r2SCAN on HSE06 geometries predicts that Mg on Si's site next to O on N's site in β-Si3N4 in P63/m (charge +1, spin 1, on the N site with 3 Si at a mean 1.74 Å, about C1 symmetry, nucleus: N with 2 Si at 1.74 Å and 1 Mg at 1.97 Å, with the most spin) (remark: in a test radical the isotropic part was over 25% off the all-electron value) has a ¹⁴N Fermi contact hyperfine constant of 21.2 MHz and a dipolar hyperfine coupling T of ¹⁴N (A∥ = A_iso + 2T) of 16.7 MHz. DD-PBE0 on HSE06 geometries gives a Ga vacancy defect adjacent to interstitial H in hexagonal GaN (charge 0, spin 1, about Cs symmetry, nucleus: N with 3 Ga at 1.88 to 1.89 Å, 3.41 Å from the atom with the most spin) a ¹⁴N Fermi contact hyperfine constant of 9.40 MHz, a dipolar hyperfine coupling T of ¹⁴N (A∥ = A_iso + 2T) of 3.66 MHz, a ¹⁴N NQCC of -0.77 MHz and a spin density integrated over the atom's Voronoi cell of 0.156 electrons. r2SCAN on HSE06 geometries gives N-site Ge in wurtzite AlN in P63mc (charge +2, spin 3/2, about C3v symmetry, nucleus: N with 4 Al at 1.86 to 1.90 Å, 2.96 Å from the atom with the most spin, mean of 3 alike) (remark: in a test radical the isotropic part was over 25% off the all-electron value) a ¹⁴N Fermi contact hyperfine constant of 6.74 MHz and a dipolar hyperfine coupling T of ¹⁴N (A∥ = A_iso + 2T) of 1.90 MHz.